Computed values

Task: estimate the LAK on r2SCAN geometries result for InAlP2 (P-4m2) with a substitutional Zn concentration of 3.4×10²⁰/cm³ (3.12% of Al lattice sites) (ordered alloy, periodic array of neutral dopants, at the undoped r2SCAN lattice, no spin-orbit coupling) (remark: not checked against measurements).
Answer: height of the conduction valley at 0.21 of the Γ-to-Z distance above the conduction band minimum in the pristine host 0.137 eV, doping-induced change in the energy of the conduction valley at 0.21 of the way along Γ→Z relative to the CBM -0.006 eV, Ec(R) − E_CBM in the undoped host 0.323 eV and change on doping of the conduction-band valley energy at R relative to EC -0.013 eV

Task: estimate the DD-r2SCAN result for the (Cu(i) + La(Hf)) complex in monoclinic hafnium(IV) oxide (net spin 1 μB at charge +1 and 0 μB at charge 0) (remark: one vibration describes it poorly; the host also self-traps holes; from an extrapolated curve; such barriers missed their lab check, and real ones can be far lower).
Answer: ΔEb for hole capture, q = 0 (classical, from potential energy curves along the configuration coordinate) 0.64 eV

Q: What does transition-state theory on HSE06-D3(BJ)//r2SCAN+rVV10 give for the reaction O-InMe2* + H2Se → O-InMe(SeH)* + CH4 (co-reactant's ligand exchange; following O-H* + InMe3 → O-InMe2* + CH4; the grafted In is bonded to one O and one OH of the surface) on α-cristobalite SiO2(101) with a single-silanol surface concentration of 4.9 × 10¹⁴ cm⁻² (1.63 nm² cell) (remark: r2SCAN+rVV10 missed its lab check on barriers)?
A: The log10 of the barrier-crossing rate in s⁻¹ per vacant site from the gas phase at 100 °C and 1 Torr is -1.3, the log10 of the barrier-crossing rate in s⁻¹ per vacant site from the gas phase at 200 °C and 1 Torr is -0.6, the log10 of the barrier-crossing rate in s⁻¹ per vacant site from the gas phase at 300 °C and 1 Torr is -0.2, the log10 of the barrier-crossing rate in s⁻¹ per vacant site from the gas phase at 400 °C and 1 Torr is 0.2, the base-10 log of the elementary-step rate constant, in s⁻¹, from the adsorbed initial state at 100 °C is 2.0 and the base-10 log of the elementary-step rate constant, in s⁻¹, from the adsorbed initial state at 200 °C is 3.9.

Task: estimate the rev-vdW-DF2 result for atomic N adsorbed on Ru(0001) precovered with 1.3 hfac per nm² (1.59 nm² cell, hfac: hexafluoroacetylacetonate) (remark: this method missed its lab check on clean surfaces; the clean surface's cell may differ in width).
Answer: adsorption energy difference from the bare surface (positive if weaker) -0.05 eV

Task: estimate the r2SCAN with half a core hole result for a hydroxyl's O at interstitial H (charge +1) in a-InGaZnO (In:Ga:Zn = 10:1:1) (remark: such values missed their lab check; a learned potential made the glass; some sites aren't minima in HSE06; some sites include a lasting rearrangement of the glass).
Answer: O K-edge XAS onset energy averaged over 28 sites (at a cross section of 0.25 Mb, broadened by 1 eV, aligned to the experimental ZnO peak) 533.32 eV, O K-edge onset (σ = 0.25 Mb, 1 eV broadening, calibrated to expt. ZnO peak, min. of 28 sites) 532.43 eV, 28-site maximum of the O K-shell photoabsorption threshold Eth (0.25 Mb crossing, 1 eV smearing, calibrated to the experimental ZnO peak position) 533.96 eV, 1σ spread in the O K-edge onset energy across 28 sites 0.38 eV, mean O K-edge absorption onset over the 6 sites bonded to 2 In (cross-section threshold 0.25 Mb, 1 eV broadening, calibrated to the measured ZnO peak) 533.18 eV and ⟨E_onset⟩ of O K-edge XAS over the 7 sites bound to 2 In and 1 Zn (σ = 0.25 Mb, 1 eV smearing, energy scale set by the measured ZnO peak) 533.46 eV

Q: What does harmonic transition-state theory on optB88-vdW//rev-vdW-DF2 give for the surface reaction RuCl2* → RuCl* + Cl* on CsCl-type RuSi (110), Ru/Si-terminated, carrying 14.4 Si per nm² beforehand (0.97 nm² cell) (remark: the same calculation in rev-vdW-DF2 missed its lab check on clean surfaces' barriers; an adsorbed state may be short-lived; the surface itself rearranges; the saddle has no imaginary mode on a rigid slab; a lower path, on which other bonds change too, may exist)?
A: The common logarithm of the rate constant of the back reaction in s⁻¹ per site, at 300 °C and unit coverages is 4.2.

Task: estimate the PBEsol on HSE06 geometries result for the (Ti(Zr) + Hf(Zr)) complex in baddeleyite (zirconium(IV) oxide) (charge -2, spin 1, about C1 symmetry, nucleus: Hf with 7 O at 2.08 to 2.27 Å, part of the defect, 3.4 Å from the atom with the most spin).
Answer: N↑ − N↓ in the atom's Voronoi cell 0.016 electrons

Q: What does PBEsol ΔSCF on r2SCAN+rVV10 geometries give for a Si atom (bonded to 2 H and 2 I, and to Al of the surface) of intact adsorbed SiH2I2 on pristine Al(111) (coverage 0.91 per nm²) (remark: its lab check passed, but had no case like this)?
A: The Si 2p3/2 core-level binding energy relative to EF (calibrated against one experimental peak) is 100.05 eV.

Task: estimate the r²SCAN result for hexagonal elemental silicon [P6_3/mmc] (hexagonal-diamond structure, in tension along [0001], other stresses relaxed).
Answer: volumetric strain at a tensile strain of 15% 12.2 %, volumetric strain at a tensile strain of 17.5% 14.3 %, volumetric strain at a tensile strain of 20% 16.4 % and volumetric strain at a tensile strain of 22.5% 18.8 %

Task: estimate the B3LYP-D4/C-PCM result for In(OH)2(H2O)-AsH2 (InAs cluster model), second intermediate of In-As bond oxidation by H2O2 in aqueous solution (no further explicit waters, etchant at 1 mol/L, multistep oxidation; at this point: with the bond whole and no new group other than water on the metal after the oxidant has split).
Answer: interatomic distance r(In-As) for the bond to the departing group 2.690 Å

Q: What does LAK on r2SCAN geometries give for a Ga atom (bonded to 4 O; to 5 O without the defect; 2.46 Å from the defect) at an O vacancy (charge +2; the missing O was bonded to 3 Ga; nearest metals Ga at 1.7 Å, Ga at 1.9 Å, Ga at 2.5 Å, Ga at 3.3 Å and Zn at 3.3 Å) in non-crystalline Ga-Zn oxide of metal composition Ga:Zn = 2:1 (remark: such values missed their lab check; a learned potential made the glass; includes a lasting rearrangement of the glass)?
A: The NQCC C_Q for Ga-71 is 33.9 MHz.

Task: estimate the harmonic transition-state theory on r2SCAN+rVV10//rev-vdW-DF2 result for the dissociation of adsorbed CH3CH2OH into adsorbed CH2CH2OH and H on O-precovered Mo(110) (10.7 O atoms per nm²) (1.12 nm² cell) (remark: the same calculation in rev-vdW-DF2 missed its lab check on clean surfaces' barriers; the layer rearranges into a lower form than its reference; the layer has a lower arrangement that the search missed; the layer rearranges into a higher form than its reference, and a lower one may exist).
Answer: common logarithm of the rate constant of the back reaction in s⁻¹ per site, at 300 °C and unit coverages 3.5

Q: What does r²SCAN give for an O atom (bonded to 2 In and 1 Ga; 3.85 Å from the defect) at two interstitial H from a split H2 (charge 0; as one H on metal and a hydroxyl; the metals nearest to either H are In at 1.9 Å, In at 2.4 Å, Ga at 2.4 Å, In at 2.5 Å and In at 2.9 Å) in amorphous In-Ga oxide (In:Ga = 3:1) (remark: not checked against measurements; a learned potential made the glass; with the core hole its sign may differ)?
A: The initial-state O 1s core-level binding energy shift relative to the O average in the defect-free film is 0.42 eV and the initial-state contribution to the O 1s binding energy shift, referenced to the same atom with no defect present is 0.27 eV.

Task: estimate the r2SCAN with half a core hole result for an O atom (neighbours Ga at 1.85 Å (which has 4 O), Zn at 1.91 Å (4 O), In at 2.23 Å (5 O), In at 2.24 Å (6 O); 3.13 Å from the defect) at an O vacancy (charge +2; the missing O was bonded to 1 In and 2 Ga; nearest metals Ga at 1.7 Å, Ga at 2.2 Å, In at 2.3 Å, Zn at 3.1 Å and In at 3.3 Å) in a-InGaZnO (In:Ga:Zn = 2:1:1) (1 eV broadening, energy scale calibrated to ZnO's measured peak) (remark: such values missed their lab check; a learned potential made the glass; includes a lasting rearrangement of the glass).
Answer: rising-edge energy at 0.25 Mb in the O K-edge absorption spectrum 532.08 eV, center of mass of the O K-edge XAS spectrum between 528 and 548 eV 539.18 eV, position of the 1st of 6 absorption peaks at the O K edge 534.2 eV, energy of the 2nd of 6 peaks in the O K-edge XANES 536.1 eV, O K-edge XAS peak energy E_peak (3rd of 6) 538.1 eV and location of the 4th of 6 maxima in the O K-edge absorption cross-section 541.9 eV

Q: What does PBEsol at r2SCAN's lattice give for the (W(In) + Al(In)) complex in bixbyite diindium trioxide (charge +3, C1 symmetry)?
A: The defect bond length d_Al-O (shortest) is 1.835 Å.

Q: What does RPBE//rev-vdW-DF2 give for CH3CHOH adsorbed on Rh(111) with a precoverage of 3.0 PF3 nm⁻² (1.01 nm² cell) (remark: the same calculation in rev-vdW-DF2 missed its lab check on clean surfaces)?
A: The formation energy E_f with respect to gaseous CH4, H2O and H2 is 2.47 eV and the adsorption energy difference from the bare surface (positive if weaker) is 0.00 eV.

Task: estimate the r2SCAN+rVV10 result for (Y, P) co-doped anatase TiO2 (1 Y_Ti + 1 P_Ti in 16 f.u.) (lowest arrangement found, stress-free, space group Pm, the ideal anatase cell's axes a ≤ b) (remark: this method missed its lab check; the cell is polar, so this may be a frozen ferroelectric's response).
Answer: soft-mode frequency along the a axis 44 cm^-1, ω_soft (E ∥ b) 216 cm^-1, soft TO mode frequency for E ∥ c 300 cm^-1, fraction of the a-axis ionic permittivity due to the soft mode 0.44, relative weight of the soft mode in the phonon part of the permittivity (E ∥ b) 0.14 and soft-mode fraction of the ionic dielectric constant along c 0.23

Task: estimate the r2SCAN ΔSCF on r2SCAN+rVV10 geometries result for a C atom (bonded to H and 2 C, and to Si of the surface; one of 2 alike) of intact adsorbed CpH on clean (010)-oriented NiSi surface (Pnma convention, b shorter than a and c) (coverage 0.89 per nm²) (remark: not checked against measurements; the thin slab distorts; the surface is metastable, as it has a lower form).
Answer: core-level C 1s binding-energy shift (relative to C bonded to H and 2 C in gaseous CpH, C-C 1.35 to 1.49 Å, after adding the adsorbate-free surface's work function) -1.29 eV, initial-state part of the C 1s shift (relative to C bonded to H and 2 C in gaseous CpH, C-C 1.35 to 1.49 Å, after adding the adsorbate-free surface's work function) 1.03 eV and final-state (screening) part of the C 1s shift (relative to C bonded to H and 2 C in gaseous CpH, C-C 1.35 to 1.49 Å, after adding the adsorbate-free surface's work function) -2.32 eV

Task: estimate the HSE06 result for complex of one oxygen vacancy and 2 hydrogen atoms near the a-HfO2/a-SiO2 interface (2.0 Å into the amorphous HfO2 from interface 1) (remark: one site in one model; not checked against measurements).
Answer: total energy gain from adding 2 free H atoms, charge state 0 throughout 5.35 eV and E_bind(2 H) referenced to free atoms, positive for binding, at EF = EC of a-HfO2 3.73 eV

Task: estimate the PBEsol on HSE06+D3(BJ) geometries result for a Se vacancy with added 2 F (charge 0; 1.3 Å into the monolayer WSe2 from the interface; nearest its centre are F at 1.0 Å, F at 1.4 Å and W at 2.6 Å) in a stack of a-HfO2 on monolayer WSe2 (remark: atoms' shifts narrowly missed their lab check; one small model of the interface).
Answer: defect-induced initial-state Hf 4f CLS of a single atom at 5.3 Å from the centre of the defect -0.22 eV

Task: estimate the r2SCAN+rVV10 result for the reaction AsHC(CH3)3* → AsH* + H* + CH2C(CH3)2(g) (β-hydride elimination; the group's β H atom goes to a surface Ga atom that is two bonds from its site) at a threefold atom at the trench's edge and the dimer atom that it bears (Ga-AsHC(CH3)3 and As-H) on otherwise pristine GaAs(001)-(2×4)β2 (2.55 nm² cell) (remark: the reference surface relaxed to a lower form).
Answer: bond distance of the new H-Ga bond in the product state 1.56 Å

Q: What does harmonic transition-state theory on rev-vdW-DF2 give for the surface reaction AlBrCl2* → AlCl2* + Br* on aluminum-terminated D023-ZrAl3(110) (remark: this method missed its lab check on barriers)?
A: The log10 k_fwd (s⁻¹) at 200 °C is 12.1, the log10 k_fwd (s⁻¹) at 300 °C is 12.2, the log10 k_fwd (s⁻¹) at 400 °C is 12.3, the common logarithm of the rate constant of the back reaction in s⁻¹ per site, at 300 °C and unit coverages is 10.9 and the log10 of the reactive sticking coefficient at 300 °C is 0.0.

Task: estimate the G0W0@ωB97X-D3(BJ)//ωB97X-D3(BJ) result for gaseous BMeF2 (name: difluoro(methyl)borane) (remark: not checked against measurements).
Answer: EB of occupied level 9 (numbered from the HOMO, degenerate levels grouped) 23.7 eV, EB of occupied level 10 (numbered from the HOMO, degenerate levels grouped) 37.8 eV and EB of occupied level 11 (numbered from the HOMO, degenerate levels grouped) 38.7 eV

Task: estimate the HSE06 result for the (V(Si) + Sn(Ge)) complex in zinc-blende SiGe [F-43m] (an ordered alloy, charge -1, spin 1/2, about Cs symmetry) (remark: sensitive to the k-mesh).
Answer: total spin population on the Ge atoms 0.58 electrons, total spin population on the Si atoms 0.42 electrons and total spin population on the Sn atoms -0.01 electrons

Q: What does r2SCAN+rVV10 give for polar orthorhombic (Pca21) ZrO2 with Lu on 6.25% of the cation sites and compensating vacancies on 1.56% of the O sites (clamped to the polar phase's (111) plane at 0% biaxial strain, in its own lowest orientation, one quasi-random Zr30Lu2O63 cell)?
A: The volume/cation is 34.15 Å^3 and the average in-plane stress (positive = tensile, negative = compressive) is 0.1 GPa.

Q: What does r2SCAN+rVV10 give for an unsupported 8-cation-layer Hf0.5Zr0.5O2 (110) slab cleaved from the monoclinic P21/c phase (Hf and Zr in alternate planes, with 3 NH3 taken up on each face per 38 Å² cell) (remark: not checked against measurements; some molecules are loosely bound and turn easily; sensitive to the arrangement of H)?
A: The average bond length of 2-fold cation-coordinated NH2 at the termination with the higher vacuum level is 2.27 Å, the mean q_Bader of NH2 bound to 2 cations (face with higher E_vac) is -0.62 e, the mean Bader charge of NH3 bound to no cations (at the face with the higher vacuum level) is 0.01 e, the average cation–NH3 bond length for NH3 coordinated to 1 cation on the higher-vacuum-level face is 2.32 Å, the mean Bader charge on NH3 coordinated to 1 cation on the higher-vacuum-level side is 0.06 e and the average bond length d_avg of O coordinated to 3 metal atoms at the surface with higher E_vac is 2.11 Å.

Task: estimate the GGA-PBEsol result for the [001] step on the (110) surface of cubic iridium [Fm-3m] (unreconstructed, one layer high, from the vicinal (320) surface with terraces 6.8 Å wide, for the Ir atom with 9 neighbours within 3.25 Å).
Answer: displacement Δz from the ideal bulk site along the outward normal of the vicinal surface -0.05 Å, average bond length change relative to bulk -0.8 % and centre of the occupied d band (εd − EF) -3.20 eV

Task: estimate the HSE06 result for interstitial H near the Al2O3/In-terminated InP(001) interface (0.3 Å into the InP from interface 2, the lower cation-terminated (001) face of InP against Al2O3, bonded to 1 O at charge +1, bonded to 1 O at charge -1) (remark: one site in one model; one charge is only metastable; includes a wider rearrangement of the stack; the H stays a proton, with its electrons on the stack's own atoms; not converged with the cell's size; this method missed its lab check; includes rebonding).
Answer: trap energy ET − Ev in InP band-edge reference, vertical transition -1 → 0 1.14 eV, E_relax after vertical transition (-1 → 0) 0.58 eV and mass-weighted structural difference between the equilibrium geometries in charge states 0 and -1 10.8 amu^½ Å

Q: What does r2SCAN+rVV10 give for an N atom (in C3H10NOSn; bonded to 2 C and Sn, and to Ga of the surface) of the adsorbed product of the step O-SnMe(NMe2)2* + H2O → O-SnMe(NMe2)(OH)* + HNMe2 (earlier: SnMe(NMe2)3 binds at O-H and loses NMe2 as HNMe2) on a-InGaZnO4 functionalized with OH at 6.9 groups/nm² (coverage 0.86 per nm²) (remark: one small patch, and a learned potential made the glass; the surface is metastable, as it has a lower form; the product may have lower forms)?
A: The d_N-C is 1.48 Å, the d_N-Sn is 2.19 Å, the N–Ga(surf) bond length is 2.00 Å and the vertical position with respect to the top non-H surface atom prior to adsorption is 0.5 Å.

Task: estimate the HSE06 result for the (H(i) + Y(Al)) complex in α-aluminum(III) oxide [R-3c] (charge 0, spin 1/2, about C1 symmetry, nucleus: Y with 6 O at 2.06 to 2.29 Å, part of the defect, 2.78 Å from the atom with the most spin) (remark: this charge is never the stable one; the isotropic part lacks core polarization).
Answer: A_iso(⁸⁹Y) 2.16 MHz and anisotropic ⁸⁹Y hyperfine parameter b (A∥ = a + 2b) 0.07 MHz

Task: estimate the ωB97M-V/C-PCM//B3LYP-D4 result for the aqueous cleavage of the Si-O bond of Si(OSiH3)2(OH)-OH (a cluster model of SiO2) by acid hydrolysis with H3O⁺ (3 further explicit waters, etchant at 1 mol/L, associative path) (remark: this method missed its lab check; probably too high, as the hydronium must stay beside the bond).
Answer: Δ‡G at 25 °C (greatest increase from the reactants or any preceding local minimum) 71.1 kJ mol⁻¹ and log10 k (Eyring, per bond, k in s⁻¹, 25 °C, 1 M etchant) 0.3

Task: estimate the r2SCAN+rVV10 result for the etch step (*N)2(*NH)Si(OH) + HF(g) + H2O(g) → (*N)2(*NH)SiF + H2O(g) + H2O(g) (HF replacing OH, with H2O as the proton's relay) on β-Si3N4(0001) with 6.0 OH and 6.0 NH per nm² (1.50 nm² cell) (remark: the surface is metastable, as it has a lower form).
Answer: outward dipole difference per cell, μ_final − μ_initial, between the surfaces after and before the step, with any gaseous product desorbed 0.04 e Å